DFT results

DFT-r2SCAN predicts that a Ga atom (bonded to 4 O; 3.84 Å from the defect) at an O vacancy holding one H (charge -1; as H on metal; the missing O was bonded to 3 Ga; nearest metals Ga at 1.8 Å, Ga at 1.8 Å, Ga at 2.0 Å, Ga at 3.3 Å and Ga at 3.6 Å) in non-crystalline In-Ga oxide of metal composition In:Ga = 1:5 (remark: not checked against measurements; a learned potential made the glass; metals trap two of the electrons, and in HSE06 such forms are almost never as stable as charge +1; without the cell's charged background, about 0.2 eV higher per unit of positive charge; with the core hole its sign may differ) has an initial-state Ga 1s core-level binding energy shift relative to the Ga average in the defect-free film of 0.11 eV and a ΔE_B(Ga 1s, initial state) with respect to the same site in the defect-free cell of -0.05 eV. DFT-r2SCAN gives a Ga atom (bonded to 4 O; 3.97 Å from the defect) at interstitial H (charge -1; as H on metal; nearest metals Zn at 1.7 Å, Ga at 1.7 Å, Ga at 3.2 Å, Ga at 3.3 Å and Ga at 3.4 Å) in non-crystalline Ga-Zn oxide of metal composition Ga:Zn = 2:1 (remark: not checked against measurements; a learned potential made the glass; usually not the lowest form at this charge; includes a lasting rearrangement of the glass; without the cell's charged background, about 0.2 eV higher per unit of positive charge; with the core hole its sign may differ) an initial-state Ga 1s core-level binding energy shift relative to the Ga average in the defect-free film of 0.25 eV and a ΔE_B(Ga 1s, initial state) with respect to the same site in the defect-free cell of 0.12 eV. DFT-r2SCAN gives a Ga atom (bonded to 4 O; 2.75 Å from the defect) at interstitial H (charge -1; as H on metal; nearest metals Ga at 1.6 Å, In at 2.1 Å, Ga at 2.8 Å, Ga at 2.8 Å and Ga at 2.8 Å) in non-crystalline In-Ga oxide of metal composition In:Ga = 1:2 (remark: not checked against measurements; a learned potential made the glass; usually not the lowest form at this charge; without the cell's charged background, about 0.2 eV higher per unit of positive charge; with the core hole its sign may differ) an initial-state Ga 1s core-level binding energy shift relative to the Ga average in the defect-free film of -0.03 eV and a ΔE_B(Ga 1s, initial state) with respect to the same site in the defect-free cell of 0.16 eV. DFT-r2SCAN gives a Ga atom (bonded to 4 O; 3.52 Å from the defect) at an O vacancy with one H 2.9 Å away (charge -1; as H on metal; the missing O was bonded to 3 Ga; the metals nearest to the vacant site are Ga at 1.3 Å, Ga at 1.6 Å, Ga at 2.6 Å, Ga at 3.5 Å and Ga at 3.5 Å) in amorphous form of Ga2O3 (remark: not checked against measurements; a learned potential made the glass; metals trap two of the electrons; without the cell's charged background, about 0.2 eV higher per unit of positive charge; with the core hole its sign may differ) an initial-state Ga 1s core-level binding energy shift relative to the Ga average in the defect-free film of 0.27 eV and a ΔE_B(Ga 1s, initial state) with respect to the same site in the defect-free cell of 0.02 eV. DFT-r2SCAN predicts that a Ga atom (bonded to 4 O; 2.93 Å from the defect) at an O vacancy (charge +2; the missing O was bonded to 1 In and 2 Ga; nearest metals Ga at 1.8 Å, In at 1.9 Å, Ga at 2.9 Å, Ga at 3.2 Å and In at 3.7 Å) in amorphous In-Ga oxide (In:Ga = 1:1) (remark: not checked against measurements; a learned potential made the glass; without the cell's charged background, about 0.2 eV higher per unit of positive charge; with the core hole its sign may differ) has an initial-state Ga 1s core-level binding energy shift relative to the Ga average in the defect-free film of -0.09 eV and a ΔE_B(Ga 1s, initial state) with respect to the same site in the defect-free cell of -0.01 eV. DFT-r2SCAN predicts that a Ga atom (with a share of the trapped electrons; neighbours O at 1.95, 1.96, 2.00 and 2.05 Å; nearest metal Ga at 2.46 Å; 1.81 Å from the defect) at an O vacancy (charge 0; the missing O was bonded to 3 Ga and 1 Zn; nearest metals Ga at 1.6 Å, Ga at 1.8 Å, Ga at 2.1 Å, Zn at 2.7 Å and Ga at 3.5 Å) in non-crystalline Ga-Zn oxide of metal composition Ga:Zn = 5:1 (remark: not checked against measurements; a learned potential made the glass; with the core hole its sign may differ) has an initial-state Ga 1s core-level binding energy shift relative to the Ga average in the defect-free film of 0.04 eV and a ΔE_B(Ga 1s, initial state) with respect to the same site in the defect-free cell of 0.03 eV. DFT-r2SCAN gives a Ga atom (bonded to 4 O; 3.22 Å from the defect) at an O vacancy holding one H (charge +1; as H on metal; the missing O was bonded to 1 Ga and 2 Zn; nearest metals Zn at 1.6 Å, Zn at 1.9 Å, Ga at 2.8 Å, Ga at 3.2 Å and Ga at 3.4 Å) in non-crystalline Ga-Zn oxide of metal composition Ga:Zn = 1:1 (remark: not checked against measurements; a learned potential made the glass; includes a lasting rearrangement of the glass; without the cell's charged background, about 0.2 eV higher per unit of positive charge; with the core hole its sign may differ) an initial-state Ga 1s core-level binding energy shift relative to the Ga average in the defect-free film of 0.11 eV and a ΔE_B(Ga 1s, initial state) with respect to the same site in the defect-free cell of 0.02 eV. DFT-r2SCAN predicts that a Ga atom (bonded to 4 O; 3.48 Å from the defect) (the lower in shift of 2 such) at an O vacancy (charge +2; the missing O was bonded to 3 Ga; nearest metals Ga at 2.4 Å, Ga at 2.7 Å, Ga at 2.9 Å, Ga at 3.3 Å and Ga at 3.5 Å) in a-InGaZnO (In:Ga:Zn = 1:4:1) (remark: not checked against measurements; a learned potential made the glass; without the cell's charged background, about 0.2 eV higher per unit of positive charge; with the core hole its sign may differ) has an initial-state Ga 1s core-level binding energy shift relative to the Ga average in the defect-free film of -0.14 eV and a ΔE_B(Ga 1s, initial state) with respect to the same site in the defect-free cell of 0.01 eV.